Computed values

1. clean GaAs(001)(2×4)-β2, reaction Si2H6(g) → SiH3* + SiH3* (dissociative adsorption; SiH3 goes to the Ga atom and SiH3 to the As atom) at a threefold atom at the trench's edge and the dimer atom that it bears (bare Ga and bare As), lateral cell area of 2.55 nm²: r2SCAN+rVV10 Si-Ga distance at the transition state (a bond that the reaction forms) 2.59 Å, Si-As distance at the transition state (a bond that the reaction forms) 2.49 Å, Si-Si distance at the transition state (a bond that the reaction breaks) 2.68 Å, lower bound on the transition state's imaginary frequency 243 cm-1